## BiAlTe3 in P21/m, No. 11, keeping the BiSbTe3 lattice
PBE0-1/3 results
remark: doubtful: the k-mesh, or the interpolation on it, may be too coarse
computed smallest direct gap: 1.513 eV

## KLuSe2 in P-3m1, No. 164, under biaxial strain of -2% in the (10-10) plane
HSE06 results
computed smallest direct gap: 3.445 eV